First-principles data

Crystal, Symmetry, Case, Functional, Remark, Result
otherwise H-covered Si(110), -, "band of the bend of SiH bonded to Ge and two Si (mixed with the bend of SiH bonded to three Si; 3 modes per cell) beside the reacting site before the step SiH2Cl2(g) → SiHCl2* + H* (at two bonded surface atoms (bare Ge and bare Ge)), 1.3 nm² cell", r2SCAN+rVV10, -, harmonic wavenumber of the band's lowest mode 605 cm-1; harmonic wavenumber of the band's highest mode 652 cm-1
AlN(10-10) (bare), -, "band of the antisymmetric Al-N stretch of N bonded to three Al and Si (mixed with the skeletal bend at Al bonded to four N; the higher in wavenumber of 2 such; 2 modes per cell) at the reacting site after the step SiMe3(NMe2) → SiMe3* + NMe2*, cell covering 0.9 square nanometres", r2SCAN+rVV10, the product may have lower forms, harmonic wavenumber (intensity-weighted mean) 652 cm-1; harmonic wavenumber with D in place of H 577 cm-1
α-Al2O3, "R-3c, no. 167", "Au replacing Al (Au_Al), charge -1, spin 1/2, about C1 symmetry, nucleus: Au with 6 O at 2.05 to 2.42 Å, part of the defect and with the most spin", HSE06, "transition-metal guests' couplings missed their lab check; the orbital term is left out, and may be large", principal ¹⁹⁷Au hyperfine value (smallest in size) -126 MHz; principal ¹⁹⁷Au hyperfine value (middle in size) -137 MHz; principal ¹⁹⁷Au hyperfine value (largest in size) -212 MHz; core-polarization part of the isotropic ¹⁹⁷Au hyperfine coupling -99.8 MHz
surface-hydroxylated m-ZrO2(-111) (4.5 OH_br/nm²), -, "F atom (in C5HF6O2; bonded to C; one of 6 alike) of reacted hexafluoroacetylacetone (enol) (split into C5HF6O2 (on Zr) and H (on O)), adsorbate coverage of 0.75 per nm²", HSE06 ΔSCF on r2SCAN+rVV10 geometries, not checked against measurements; other products may be lower, "core-level F 1s binding-energy shift (relative to F bonded to C in gaseous Hhfac, a mean over 6 such atoms) -1.20 eV"
"hydroxylated hexagonal La2O3(0001), with 10.0 OH per nm²", -, "band of the O-H stretch of OH bonded to three La (3 modes per cell) at the reacting site before the step O-H* + HfCl4 → O-HfCl3* + HCl, 1.2 nm² cell", GGA-PBEsol, not checked against measurements; one of several forms of this termination, "infrared intensity (per cell, field normal to the surface) 25 km/mol"
polar orthorhombic (Pca21) HfO2 with Al on 3.12% of the cation sites and H on 1.56% of the anion sites, -, "stress-free, one quasi-random Hf31AlO63H cell, uniform polarization reversal with the polar and spacer layers swapping roles", r²SCAN, not checked against measurements; another path to the same state is lower, switching barrier 67.1 meV per formula unit
α-cristobalite SiO2(101) surface with 4.9 OCH3 groups per nm², -, "Cl atom (bonded to C of the surface) of reacted AlCl3 (split into AlCl2 (on O) and CH3Cl (with CH3 from the slab, with no bond to the surface)), adsorbate coverage of 0.61 per nm²", r2SCAN ΔSCF on r2SCAN+rVV10 geometries, not checked against measurements; other products may be lower, core-level Cl 2p3/2 binding-energy shift (relative to Cl bonded to Al in gaseous AlCl3) -2.08 eV; initial-state part of the Cl 2p3/2 shift (relative to Cl bonded to Al in gaseous AlCl3) -1.41 eV; final-state (screening) part of the Cl 2p3/2 shift (relative to Cl bonded to Al in gaseous AlCl3) -0.67 eV
clean anatase-TiO2(101) slab, -, "O atom (bonded to C, and to Ti of the surface) of intact adsorbed acetone, adsorbate coverage of 0.86 per nm²", r2SCAN ΔSCF on r2SCAN+rVV10 geometries, not checked against measurements, core-level O 1s binding-energy shift (relative to O bonded to C in gaseous acetone) 0.49 eV; initial-state part of the O 1s shift (relative to O bonded to C in gaseous acetone) 2.11 eV; final-state (screening) part of the O 1s shift (relative to O bonded to C in gaseous acetone) -1.62 eV
bixbyite In2O3, Ia-3, "Er on In's site, C2-symmetric In site, charge +2, no free-carrier scattering, 1e20 defects/cm³", r2SCAN + T-matrix and Boltzmann transport, this method missed its lab check on dopants that give free carriers; the defect's scattering is probably a little low, mean phonon-defect scattering rate from the force-constant change alone (0.5 THz) 0.085 ns⁻¹; mean phonon-defect scattering rate from the force-constant change alone (1 THz) 1.3 ns⁻¹; mean phonon-defect scattering rate from the force-constant change alone (1.5 THz) 7.0 ns⁻¹; mean phonon-defect scattering rate from the force-constant change alone (2 THz) 26 ns⁻¹; mean phonon-defect scattering rate from the force-constant change alone (3 THz) 73 ns⁻¹; mean phonon-defect scattering rate from the force-constant change alone (4 THz) 76 ns⁻¹
MoSi2, "I4/mmm, no. 139", "Ca replacing Si (Ca_Si), rich limits from the elemental reference phases or the onset of spontaneous vacancy formation, neglecting secondary compound phases", optB86b-vdW on r2SCAN geometries, not checked against measurements; may not be converged with the cell's size, "solution energy (Mo-rich, Ca from bulk Ca) 2.45 eV; solution energy (Si-rich, Ca from bulk Ca) 3.14 eV"
3C-GaP, -, "Tc on Ga's site, in its lowest form at each charge", DD-r2SCAN, not checked against measurements, isotropic principal value of the elastic dipole (positive if it expands the crystal) (charge 0) -1.3 eV
gas-phase reaction CoCp(CO)2 + SiH(OSiH3)3 → CoH(CO)2 + Si(OSiH3)3(cyclo[CHCHCHCHCH]), -, second reactant: a molecular model of a hydride; surface modeled: silica, PBE0-D3(BJ)//ωB97X-D3(BJ), not checked against measurements; the saddle lies below the separated products, "activation enthalpy at 298 K (from separated reactants, triplet path) 123.9 kJ/mol"
Al2O3 on Ge(001), -, "Ge atom (bonded to 1 O at 1.86 Å, 1 F at 2.02 Å and 3 Ge at 2.49 to 2.69 Å; bonded to the added F; 0.2 Å into the Ge from the interface) at a Ge dangling bond (backed by three Ge) with added F (charge 0; 0.1 Å into the amorphous Al2O3 from the interface) in a stack", r2SCAN ΔSCF on HSE06 geometries, atoms' shifts narrowly missed their lab check; one small model of the interface; includes a wider rearrangement of the stack, core-level Ge 2p binding-energy shift (relative to the mean line inside the Ge without the defect) 0.72 eV
amorphous In-Zn oxide (In:Zn = 2:1), -, "O atom (bonded to 2 In and 1 Zn at 1.89 to 2.16 Å), defect-free, quenched sample 4", r²SCAN, such values missed their lab check; a learned potential made the glass, quadrupole coupling C_Q of ¹⁷O 3.42 MHz; field-gradient asymmetry η 0.27
RuTi, "Pm-3m, no. 221", "La diffusion by exchange with a vacancy, Ti-site species + V_Ti pair, chemical-potential range cut off by elemental precipitation or spontaneous vacancies, stability against other compounds not imposed", r²SCAN, this method missed its lab check; an upper bound; diffusion in real samples may be far faster, activation energy of diffusion with equilibrium vacancies (Ru-rich) 4.25 eV; activation energy of diffusion with equilibrium vacancies (Ti-rich) 5.94 eV
InGaZnO4, "P2/m, no. 10", "complex formed by Mg replacing Zn and W replacing In (Mg_Zn–W_In), Ga and Zn ordered in rows, charge +2, spin 1/2, on the In site with 6 O at a mean 2.19 Å, about C1 symmetry, nucleus: W with 6 O at 1.92 to 2.04 Å, part of the defect and with the most spin", HSE06, sensitive to the k-mesh, net spin on the atom (in its Voronoi cell) 0.763 electrons; net s spin on the atom (in its PAW sphere) 0.065 electrons; net p spin on the atom (in its PAW sphere) 0.002 electrons; net d spin on the atom (in its PAW sphere) 0.735 electrons; net f spin on the atom (in its PAW sphere) 0.001 electrons
first intermediate in the aqueous cleavage of the Hf-O bond of Hf(OSiH3)2(OH)-OSiH3 (a cluster model of a silicate of Hf) by F⁻, -, "3 further explicit waters, etchant at 1 mol/L, a path on which the metal first binds the new group; at this point: with the bond whole and a new group other than water on the metal", ωB97M-V/SMD//B3LYP-D4, -, Hf-O Wiberg bond order (bond to the leaving group) 0.68; intrinsic atomic orbital charge on the central Hf 1.69 e; intrinsic atomic orbital charge on the leaving O -0.98 e; Hf-F Wiberg bond order (new bond) 0.60
RhSi, "P213, no. 198", "unsupported nanowire of diameter 1.69 nm with its axis along [100], made, Rh41Si41 per period, 82 atoms in total", RPBE on rescaled r2SCAN geometries, partly reconstructed from the ideal cut, density of states at the Fermi level 0.370 states/(eV atom)
"Ge:Zn (Fd-3m, 3.12 at.% substitutional, N_Zn = 1.4×10²¹ cm⁻³)", -, "regularly spaced neutral dopants, constrained to the pristine r2SCAN cell, no SO coupling, CBM assigned to the L point", r²SCAN, not checked against measurements, spectral weight kept by the unfolded band (at the Fermi surface) 67 %; share of the band on Zn (at the Fermi surface) 4.5 %; share of the band on the replaced atom before doping (at the Fermi surface) 3.1 %
amorphous indium gallium zinc oxide with an atomic ratio of In:Ga:Zn = 4:1:1, -, "O atom (of a hydroxyl; neighbours In at 2.16 Å (which has 6 O), In at 2.32 Å (6 O), In at 2.48 Å (6 O); H at 0.983 Å; 0.98 Å from the defect) at interstitial H (charge -1; as a hydroxyl; nearest metals In at 2.5 Å, In at 2.5 Å, Zn at 2.5 Å, In at 2.8 Å and In at 3.0 Å)", LAK on r2SCAN geometries, "such values missed their lab check; a learned potential made the glass; metals trap two of the electrons, and in HSE06 such forms are almost never as stable as charge +1; includes a lasting rearrangement of the glass", quadrupole coupling C_Q of ¹⁷O -5.85 MHz; field-gradient asymmetry η 0.50
aqueous-phase hydrolysis of the Sc-O linkage by H3O⁺ in the ScCl2(H2O)-OSc(OH)2(H2O) cluster representing Sc2O3, -, "3 additional explicit water molecules, 1 M etchant, hydrolysis", ωB97M-V/C-PCM//B3LYP-D4, "this method missed its lab check; includes the metal's uptake of water; the metal may hold too few waters; forms with a further bridge, which can be much lower, were left out", "Gibbs energy of the reactant complex relative to the separated reactants (25 °C) -185.7 kJ/mol; Gibbs energy of the transition state relative to the separated reactants (Sc-O breaks, 25 °C) -119.5 kJ/mol; Gibbs energy of the product complex relative to the separated reactants (25 °C) -135.0 kJ/mol"
an extra Ir atom in amorphous TiO2, -, Fermi level at mid-gap, r²SCAN, not checked against measurements; a learned potential made the glass, most stable charge state 3 e
gaseous Co(MeCp)(chd), -, "name: (1,3-cyclohexadiene)(methylcyclopentadienyl)cobalt", ωB97X-D3(BJ), -, "Hirshfeld charge on the Co atom 0.09 e; Hirshfeld charge on the methylcyclopentadienyl ligand -0.01 e; Hirshfeld charge on the 1,3-cyclohexadiene ligand -0.08 e"
ScAl, "Pm-3m, no. 221", "Ar at a vacancy trap on the Al sublattice, argon with 8 Sc and 1 Al in its coordination shell", r²SCAN, -, shortest Ar-Sc distance 2.65 Å; shortest Ar-Al distance 2.94 Å; distance of Ar from the nearest ideal Al site (a vacated one) 0.73 Å